Formula; Space group; Case; Theory; Remark; Result
Mg2RuFeO6; No. 146; Vac(Mg)⁰ center (site 1 of 2), 40-atom cell; PBEsol; doubtful; calculated HOMO-LUMO energy gap ΔE_HL 0.000 eV
InAl2Sb3; No. 6; Sb(In)⁰ center (site 2 of 2), 48-atom cell; GW (G0W0 from r2SCAN); -; calculated HOMO-LUMO energy gap ΔE_HL 0.562 eV
Y2MnSnO6; No. 146; -; PBEsol; -; calculated HOMO-LUMO energy gap ΔE_HL 0.807 eV
1T-HfS2; P-3m1; Fe substituting for Hf, 1 in 9; PBEsol+SOC; -; calculated HOMO-LUMO energy gap ΔE_HL 0.000 eV
Pt3BSi8P6; No. 1; far pair; r2SCAN+rVV10; -; calculated HOMO-LUMO energy gap ΔE_HL 0.000 eV
W6PCl17; No. 44; Vac(Cl)⁰ center (site 3 of 8), 24-atom cell; r2SCAN; doubtful: the cells may be in different spin or electronic states, so their differences needn't come from the stated change; calculated HOMO-LUMO energy gap ΔE_HL 0.090 eV
In4Ga3AlSb8; Cm; neutral In-on-Ga antisite (site 2 of 3), 32-atom cell; LDA; -; calculated HOMO-LUMO energy gap ΔE_HL 0.000 eV
Cd2Hg3ZnSe6; No. 156; Li(i)⁰ center, 36-atom cell; vdW-DF3-opt2; -; calculated HOMO-LUMO energy gap ΔE_HL 0.000 eV
melilite-type K2CoV2O7; -; Cu(i)⁰ center, 24-atom cell; HSE06; -; "calculated HOMO-LUMO energy gap ΔE_HL 1.949 eV; total magnetization of the cell 7 μB; maximum local spin moment 2.599 μB"
LiCrS2; No. 12; Vac(Li)⁰ center, 32-atom cell; HSE06; -; calculated HOMO-LUMO energy gap ΔE_HL 0.000 eV
β-MoSi2; P6222; -; BEEF-vdW; -; calculated HOMO-LUMO energy gap ΔE_HL 0.076 eV
Ga3AlAsSb3; P1; neutral Sb vacancy (site 2 of 3), 32-atom cell; LDA; -; calculated HOMO-LUMO energy gap ΔE_HL 0.000 eV
AgInTe2; I-42d; P substituting for Ag, 12.5% P; PBEsol; -; calculated HOMO-LUMO energy gap ΔE_HL 0.000 eV
zinc-blende MgSe; No. 216; Ti(Mg) center, 1 in 27; r2SCAN50; -; "calculated HOMO-LUMO energy gap ΔE_HL 5.305 eV; total magnetization of the cell 2 μB; maximum local spin moment 1.685 μB"
Ag2O3; Fdd2; Pb substituting for Ag, 1 in 12; BLYP; -; calculated HOMO-LUMO energy gap ΔE_HL 0.000 eV
Pb2SeTe; No. 10; Sb(Se) center (site 2 of 2), 1 in 6; HSE06; -; calculated HOMO-LUMO energy gap ΔE_HL 0.000 eV
Al7P6As; No. 160; Vac(P)⁰ center (site 3 of 6), 56-atom cell; HSE06; -; calculated HOMO-LUMO energy gap ΔE_HL 0.000 eV
BiTaO4; No. 2; Ru(Ta) center (site 1 of 2), 1 in 4; LDA; -; calculated HOMO-LUMO energy gap ΔE_HL 0.141 eV
CdHg3Se4; No. 31; I(Se) center (site 1 of 3), 1 in 16; LDA; -; calculated HOMO-LUMO energy gap ΔE_HL 0.000 eV
KNaZn3O4; No. 8; Vac(Zn)⁰ center (site 3 of 3), 27-atom cell; DD-r2SCANH; -; "calculated HOMO-LUMO energy gap ΔE_HL 1.568 eV; total magnetization of the cell 2 μB; maximum local spin moment 0.835 μB"
Al6N3P2As; Pm; -; OFR2; -; calculated HOMO-LUMO energy gap ΔE_HL 0.000 eV
Cu2CdSnSeTe3; No. 8; -; HSEsol; -; calculated HOMO-LUMO energy gap ΔE_HL 0.574 eV
GaSe; No. 187; Ti(Ga) center (site 1 of 2), 1 in 16; rVV10; -; calculated HOMO-LUMO energy gap ΔE_HL 0.000 eV
Cs3KAg2Sb2; No. 6; Hg(Ag) center, 1 in 8; HSE06; -; "calculated HOMO-LUMO energy gap ΔE_HL 0.240 eV; maximum local spin moment 0.104 μB"